β-silicon carbide, copper-for-silicon substitution, defect conc. 1E20/cm³, zero charge, 3 unpaired e⁻ by r²SCAN + T-matrix and Boltzmann transport (remark: this method missed its lab check; leaves out scattering by the defect's spin or reorientation; may not be converged in the phonon mesh) -> κL (300 K, boundary MFP 20 nm) 29.6 W m⁻¹ K⁻¹, κL (300 K, boundary MFP 100 nm) 64.3 W m⁻¹ K⁻¹, κL (300 K, boundary MFP 1000 nm) 109 W m⁻¹ K⁻¹
ZnInGaO4 in R3m, Sn on In's site, ordered model, charge +1, no free-carrier scattering, 1e20 defects/cm³, averaged over directions by r²SCAN + T-matrix and Boltzmann transport (remark: this method missed its lab check on dopants that give free carriers; the real, disordered material conducts heat much less well) -> phonon thermal conductivity at room temperature with the defect's mass mismatch but unchanged force constants 24.8 W m⁻¹ K⁻¹
gallium nitride (GaN), aluminum at an interstitial site, q = +3, without phonon-carrier scattering, orientational average by r²SCAN + T-matrix and Boltzmann transport (remark: this method missed its lab check on dopants that give free carriers; the defect's scattering is probably a little low) -> phononic thermal conductivity at room temperature with 1 × 10¹⁷ defects per cubic centimeter 239 W m⁻¹ K⁻¹, 300 K lattice thermal conductivity at a defect density of 1E18 cm-3 229 W m⁻¹ K⁻¹, lattice heat conductivity for 1 × 10¹⁹ defects per cubic centimeter at room temperature 172 W m⁻¹ K⁻¹, κph (T = 300 K, N_def = 1 × 10²⁰ cm⁻³) 76.7 W m⁻¹ K⁻¹
zincblende boron phosphide in F-43m, #216, antimony-for-boron substitution, +1 charge state with 1 unpaired e⁻, excluding scattering by free carriers by HSE06 (partly with r²SCAN force constants) + T-matrix and Boltzmann transport (remark: the same calculation in r2SCAN missed its lab check on dopants that give free carriers; leaves out scattering by the defect's spin or reorientation; rough, as it's largely extrapolated to long waves; from a small supercell, whose images affect the defect strongly) -> κL at room temperature with 1 × 10²¹ defects/cm³ 37.3 W m⁻¹ K⁻¹
germanium (Ge), iron at an interstitial site, defect charge +1, spin moment 3 μB, concentration 1·10²⁰ cm⁻³, neglecting scattering by free electrons and holes by r²SCAN + T-matrix and Boltzmann transport (remark: this method missed its lab check on dopants that give free carriers; leaves out scattering by the defect's spin or reorientation; rough, as its electronic state depends on the k-points; rough, as an atom is too loosely held to be harmonic) -> κL (300 K, boundary MFP 20 nm) 6.85 W m⁻¹ K⁻¹, κL (300 K, boundary MFP 100 nm) 13.1 W m⁻¹ K⁻¹, κL (300 K, boundary MFP 1000 nm) 20.1 W m⁻¹ K⁻¹
aluminum antimonide (AlSb), antimony vacancies, charge state +3, free-carrier scattering neglected by PBEsol (partly with r²SCAN force constants) + T-matrix and Boltzmann transport (remark: the same calculation in r2SCAN missed its lab check on dopants that give free carriers; the defect's scattering is probably a little low; a lower structure may have been missed; this charge state may not be the stable one) -> phononic thermal conductivity at room temperature with 1 × 10¹⁷ defects per cubic centimeter 40.5 W m⁻¹ K⁻¹, 300 K lattice thermal conductivity at a defect density of 1E18 cm-3 38.5 W m⁻¹ K⁻¹, lattice heat conductivity for 1 × 10¹⁹ defects per cubic centimeter at room temperature 27.5 W m⁻¹ K⁻¹, κph (T = 300 K, N_def = 1 × 10²⁰ cm⁻³) 10.8 W m⁻¹ K⁻¹
sapphire (alumina), cobalt-for-aluminum substitution, charge state -1, 3 unpaired electrons, free-carrier scattering neglected, defect concentration 1 × 10²⁰ cm⁻³, directionally averaged by HSE06 (partly with r²SCAN force constants) + T-matrix and Boltzmann transport (remark: the same calculation in r2SCAN missed its lab check on dopants that give free carriers; the defect's scattering is probably a little low; leaves out scattering by the defect's spin or reorientation) -> κL (300 K, boundary MFP 20 nm) 11.3 W m⁻¹ K⁻¹, κL (300 K, boundary MFP 100 nm) 18.0 W m⁻¹ K⁻¹, κL (300 K, boundary MFP 1000 nm) 26.3 W m⁻¹ K⁻¹
magnesium oxide (MgO), calcium-for-magnesium substitution, electrically neutral, 1x10^20 defects/cc by r²SCAN + T-matrix and Boltzmann transport (remark: this method missed its lab check) -> phonon thermal conductivity at room temperature with the defect's mass mismatch but unchanged force constants 50.3 W m⁻¹ K⁻¹, lattice thermal conductivity at room temperature with defect scattering from force-constant changes only 48.6 W m⁻¹ K⁻¹
boron nitride (BN) in F-43m, #216, phosphorus-for-boron substitution, 1×10²⁰ cm⁻³ of defects in the +2 charge state, neglecting phonon-carrier scattering by HSE06 (partly with r²SCAN force constants) + T-matrix and Boltzmann transport (remark: the same calculation in r2SCAN missed its lab check on dopants that give free carriers; the defect's scattering is probably a little low) -> κL (300 K, boundary MFP 20 nm) 59.5 W m⁻¹ K⁻¹, κL (300 K, boundary MFP 100 nm) 156 W m⁻¹ K⁻¹, κL (300 K, boundary MFP 1000 nm) 326 W m⁻¹ K⁻¹
rutile tin dioxide in P4_2/mnm, #136, tin vacancies, q = -4, defect density 1×10²⁰ cm⁻³, without phonon-carrier scattering, orientational average by r²SCAN + T-matrix and Boltzmann transport (remark: this method missed its lab check on dopants that give free carriers; the defect's scattering is probably a little low; the change in the bonds probably reaches beyond the atoms calculated; a lower structure may have been missed; this charge state may not be the stable one) -> κL (300 K, boundary MFP 20 nm) 8.20 W m⁻¹ K⁻¹, κL (300 K, boundary MFP 100 nm) 12.7 W m⁻¹ K⁻¹, κL (300 K, boundary MFP 1000 nm) 18.2 W m⁻¹ K⁻¹
C in Fd-3m, Ni on C's site, charge -1, 3 unpaired electrons, no free-carrier scattering by r²SCAN + T-matrix and Boltzmann transport (remark: this method missed its lab check on dopants that give free carriers; leaves out scattering by the defect's spin or reorientation; rough, as it's largely extrapolated to long waves) -> κL at room temperature with 1 × 10²¹ defects/cm³ 186 W m⁻¹ K⁻¹
indium phosphide (InP), lead-for-indium substitution, charge state +1, free-carrier scattering neglected by r²SCAN + T-matrix and Boltzmann transport (remark: this method missed its lab check on dopants that give free carriers; the defect's scattering is probably a little low) -> phononic thermal conductivity at room temperature with 1 × 10¹⁷ defects per cubic centimeter 64.0 W m⁻¹ K⁻¹, 300 K lattice thermal conductivity at a defect density of 1E18 cm-3 61.8 W m⁻¹ K⁻¹, lattice heat conductivity for 1 × 10¹⁹ defects per cubic centimeter at room temperature 50.1 W m⁻¹ K⁻¹, κph (T = 300 K, N_def = 1 × 10²⁰ cm⁻³) 28.4 W m⁻¹ K⁻¹, κL at room temperature with 1 × 10²¹ defects/cm³ 12.4 W m⁻¹ K⁻¹
wurtzite ZnO in P63mc, V on Zn's site, charge +3, no free-carrier scattering, 1e20 defects/cm³, averaged over directions by r²SCAN + T-matrix and Boltzmann transport (remark: this method missed its lab check on dopants that give free carriers; the defect's scattering is probably a little low) -> κL (300 K, boundary MFP 20 nm) 7.51 W m⁻¹ K⁻¹, κL (300 K, boundary MFP 100 nm) 12.2 W m⁻¹ K⁻¹, κL (300 K, boundary MFP 1000 nm) 18.7 W m⁻¹ K⁻¹
beta-Si3N4 in P63/m, Be on Si's site, charge -2, no free-carrier scattering, 1e20 defects/cm³, averaged over directions by HSE06 (partly with r²SCAN force constants) + T-matrix and Boltzmann transport (remark: the same calculation in r2SCAN missed its lab check on dopants that give free carriers; the defect's scattering is probably a little low; the change in the bonds probably reaches beyond the atoms calculated; this method makes the pure crystal's conductivity far too high) -> lattice thermal conductivity at room temperature with defect scattering from force-constant changes only 145 W m⁻¹ K⁻¹
aluminum nitride (AlN), molybdenum at an interstitial site, electrically neutral, 1x10^20 defects/cc by r²SCAN + T-matrix and Boltzmann transport (remark: this method missed its lab check) -> κ_lat perpendicular to c at room temperature 121 W m⁻¹ K⁻¹, κph(300 K) along c 122 W m⁻¹ K⁻¹
bixbyite In2O3 in Ia-3, Al on In's site, S6-symmetric In site, neutral, 1e20 defects/cm³ by r²SCAN + T-matrix and Boltzmann transport (remark: this method missed its lab check) -> phonon thermal conductivity at room temperature with the defect's mass mismatch but unchanged force constants 12.9 W m⁻¹ K⁻¹, lattice thermal conductivity at room temperature with defect scattering from force-constant changes only 13.1 W m⁻¹ K⁻¹
zincblende boron arsenide, lithium at an interstitial site, 1×10²⁰ cm⁻³ of defects in the +1 charge state, neglecting phonon-carrier scattering by PBEsol (partly with r²SCAN force constants) + T-matrix and Boltzmann transport (remark: the same calculation in r2SCAN missed its lab check on dopants that give free carriers) -> phonon thermal conductivity at room temperature including only the defect's force-constant perturbation and not its mass 312 W m⁻¹ K⁻¹
gallium antimonide (GaSb), silicon-for-antimony substitution, 1×10²⁰ cm⁻³ of defects in the -1 charge state, neglecting phonon-carrier scattering by HSE06 (partly with r²SCAN force constants) + T-matrix and Boltzmann transport (remark: the same calculation in r2SCAN missed its lab check on dopants that give free carriers; the defect's scattering is probably a little low) -> lattice thermal conductivity at room temperature with defect scattering from force-constant changes only 37.9 W m⁻¹ K⁻¹
monoclinic zirconia, tin-for-zirconium substitution, direction-averaged value for charge-neutral defects by HSE06 (partly with r²SCAN force constants) + T-matrix and Boltzmann transport (remark: the same calculation in r2SCAN missed its lab check; the host's anharmonic force constants fit less well than usual) -> phononic thermal conductivity at room temperature with 1 × 10¹⁷ defects per cubic centimeter 11.1 W m⁻¹ K⁻¹, 300 K lattice thermal conductivity at a defect density of 1E18 cm-3 11.1 W m⁻¹ K⁻¹, lattice heat conductivity for 1 × 10¹⁹ defects per cubic centimeter at room temperature 11.0 W m⁻¹ K⁻¹, κph (T = 300 K, N_def = 1 × 10²⁰ cm⁻³) 10.1 W m⁻¹ K⁻¹, κL at room temperature with 1 × 10²¹ defects/cm³ 7.11 W m⁻¹ K⁻¹
wurtzite beryllium oxide, indium-for-beryllium substitution, 1×10²⁰ cm⁻³ of defects in the +1 charge state, neglecting phonon-carrier scattering by PBEsol (partly with r²SCAN force constants) + T-matrix and Boltzmann transport (remark: the same calculation in r2SCAN missed its lab check on dopants that give free carriers; the defect's scattering is probably a little low; from a small supercell, whose images affect the defect strongly) -> κ_lat perpendicular to c at room temperature 152 W m⁻¹ K⁻¹, κph(300 K) along c 163 W m⁻¹ K⁻¹
zinc-blende GaP in F-43m, O on P's site, charge +1, no free-carrier scattering, 1e20 defects/cm³ by r²SCAN + T-matrix and Boltzmann transport (remark: this method missed its lab check on dopants that give free carriers; the defect's scattering is probably a little low) -> lattice thermal conductivity at room temperature with defect scattering from force-constant changes only 33.6 W m⁻¹ K⁻¹